{"formula": "a bilayer of GaSe-type Ga2SSe (S-Ga-Ga-Se from the bottom) on GaSe with its upper layer shifted 5/6 of the cell's long diagonal from AbbA AccA stacking", "case": "sites lettered from the bottom, anions in capitals, strained to a common lattice, AbbA BaaB is at 1/3", "xc": "r2SCAN+rVV10", "remark": "not checked against measurements", "ΔE w.r.t. AbbA BaaB stacking [meV per unit cell]": 42.83, "d_int (distance between the layers' facing atomic planes) [angstrom]": 3.620, "electrostatic potential of the top vacuum region relative to the bottom one [mV]": 228.6}
{"formula": "antiparallel bilayer of GaSe-type AlSe on GaSe in AbbA CbbC stacking", "case": "atomic planes listed from the bottom, A/B/C for anions, layers strained to share one in-plane unit cell", "xc": "r2SCAN+rVV10", "remark": "not checked against measurements", "ΔE w.r.t. AbbA BaaB stacking [meV per unit cell]": 2.54, "d_int (distance between the layers' facing atomic planes) [angstrom]": 3.338, "electrostatic potential of the top vacuum region relative to the bottom one [mV]": 44.4, "interlayer shear phonon frequency with the layers treated as rigid [1/cm]": 13.4, "layer-breathing mode (LBM) frequency for rigid layers [1/cm]": 25.4, "interlayer charge transfer (electrons moved from the lower to the upper layer) [×10¹² cm⁻²]": -1.07}
{"formula": "bilayer of GaSe-type GaInTe2 (Te-Ga-In-Te from the bottom) on GaSe-type GaInTe2 (Te-In-Ga-Te from the bottom) in AbbA AccA stacking", "case": "stacking written from the bottom layer up, anion sites capitalized", "xc": "HSE06-D3(BJ) on r2SCAN+rVV10 geometries", "remark": "not checked against measurements; sensitive to the layer spacing, which this method didn't relax", "ΔE w.r.t. AbbA BaaB stacking [meV per unit cell]": 154.83}
{"formula": "antiparallel bilayer of GaSe-type AlTe with its upper layer shifted 5/12 of the cell's long diagonal from AbbA AccA stacking", "case": "sites lettered from the bottom, anions in capitals, AbbA BaaB is at 1/3", "xc": "r2SCAN+rVV10", "remark": "not checked against measurements", "ΔE w.r.t. AbbA BaaB stacking [meV per unit cell]": 9.06, "d_int (distance between the layers' facing atomic planes) [angstrom]": 3.687}
{"formula": "bilayer of GaSe-type In2SSe (S-In-In-Se from the bottom) in AbbA CbbC stacking", "case": "stacking written from the bottom layer up, anion sites capitalized", "xc": "optB86b-vdW", "remark": "not checked against measurements; sensitive to the choice of valence shells", "ΔE w.r.t. AbbA BaaB stacking [meV per unit cell]": -5.46, "d_int (distance between the layers' facing atomic planes) [angstrom]": 2.930}
{"formula": "bilayer of GaSe-type Ga2SeTe (Se-Ga-Ga-Te from the bottom) with its upper layer shifted 1/6 of the cell's long diagonal from AbbA AccA stacking", "case": "sites lettered from the bottom, anions in capitals, AbbA BaaB is at 1/3", "xc": "r2SCAN+rVV10", "remark": "not checked against measurements", "ΔE w.r.t. AbbA BaaB stacking [meV per unit cell]": 46.26, "d_int (distance between the layers' facing atomic planes) [angstrom]": 3.822, "electrostatic potential of the top vacuum region relative to the bottom one [mV]": 704.8}
{"formula": "bilayer of GaSe-type Ga2SSe (S-Ga-Ga-Se from the bottom) on GaS midway between AbbA BaaB and AbbA CbbC stacking", "case": "atomic planes listed from the bottom, A/B/C for anions, layers strained to share one in-plane unit cell", "xc": "rev-vdW-DF2", "remark": "not checked against measurements; sensitive to the choice of valence shells", "ΔE w.r.t. AbbA BaaB stacking [meV per unit cell]": 12.85, "d_int (distance between the layers' facing atomic planes) [angstrom]": 3.234}
{"formula": "bilayer of GaSe-type GaInS2 (S-Ga-In-S from the bottom) on GaSe midway between AbbA BaaB and AbbA CbbC stacking", "case": "atomic planes listed from the bottom, A/B/C for anions, layers strained to share one in-plane unit cell", "xc": "r2SCAN+rVV10", "remark": "not checked against measurements", "ΔE w.r.t. AbbA BaaB stacking [meV per unit cell]": 15.32, "d_int (distance between the layers' facing atomic planes) [angstrom]": 3.345, "electrostatic potential of the top vacuum region relative to the bottom one [mV]": -388.7}
{"formula": "bilayer of GaSe-type GaInS2 (S-Ga-In-S from the bottom) with its upper layer shifted 5/12 of the cell's long diagonal from AbbA AccA stacking", "case": "sites lettered from the bottom, anions in capitals, AbbA BaaB is at 1/3", "xc": "r2SCAN+rVV10", "remark": "not checked against measurements", "ΔE w.r.t. AbbA BaaB stacking [meV per unit cell]": 8.69, "d_int (distance between the layers' facing atomic planes) [angstrom]": 3.180, "electrostatic potential of the top vacuum region relative to the bottom one [mV]": -784.4}